Simulation summary

Al1 Co1 Cu2, (112̄0) surface slab, thickness of about 8 Å, with substitution of the outermost Al by Sn
functional: DFT (r2SCAN)
magnetic moment per atom: 0.4 Bohr magnetons per atom

Au1 Mg2 Sr1 in Cmcm, K_Sr, 1 in every 8 substituted
functional: r2SCAN+SOC
DOS within ~0.4 eV of E_F: 0.505 states/eV per atom

In2Ga2PAs3 in P-4m2, Pb substituting for Ga, 1 in 8
functional: TPSS
remark: doubtful: it includes the strain energy of another functional's geometry
energy of substitution: 1.5 eV

O2 Pb1 in Pnma, Pt_Pb, 1 in every 8 substituted
functional: DFT (LDA)
remark: doubtful: it includes the strain energy of another functional's geometry
energy of substitution: 0.7 eV

Ba2GeTe5 in Cm
functional: HSE12s
DOS within ~0.4 eV of E_F: 0.093 states/eV per atom

TaPtGe in Pnma
functional: HISS+SOC
DOS within ~0.4 eV of E_F: 0.375 states/eV per atom

Al3 B2 In1 P6 in P1, V_Al⁰ (site 2 of 3), simulation box of 24 atoms
functional: hybrid DFT (HSE06)
remark: doubtful: the cell, or its vacuum, may be too small for this result
theoretical maximum bandgap in the neighbourhood of the Fermi energy: 1.294 eV

Cd3 S2 Se3 Zn2 in R3m
functional: PBEsol+D3(BJ)
m_e*: 0.09 mₑ